Calculated properties

Task: estimate the r2SCAN+rVV10 result for cubic perovskite cesium calcium tribromide.
Answer: net magnetic moment μ 0.00 Bohr magnetons per atom

Q: What does r2SCAN+U give for trimanganese bis(orthophosphate) (Mn<sub>3</sub>(PO<sub>4</sub>)<sub>2</sub>) [#14] (remark: the magnetic order is undecided)?
A: The net magnetic moment μ is 0.38 Bohr magnetons per atom.

Q: What does r2SCAN+rVV10 give for chalcopyrite zinc tin diarsenide [#122]?
A: The net magnetic moment μ is 0.00 Bohr magnetons per atom.

Q: What does r2SCAN give for Al3 C8 V12 [#193]?
A: The net magnetic moment μ is 0.00 Bohr magnetons per atom.

Task: estimate the r2SCAN result for B3 beryllium selenide.
Answer: net magnetic moment μ 0.00 Bohr magnetons per atom

Task: estimate the r2SCAN result for pekovite (SrSi<sub>2</sub>B<sub>2</sub>O<sub>8</sub>).
Answer: net magnetic moment μ 0.00 Bohr magnetons per atom

Q: What does r2SCAN+rVV10 give for HgCd2SeS2 [Cmc21]?
A: The net magnetic moment μ is 0.00 Bohr magnetons per atom.

Q: What does r2SCAN give for Au2 La1 Si2 [#139]?
A: The net magnetic moment μ is 0.00 Bohr magnetons per atom.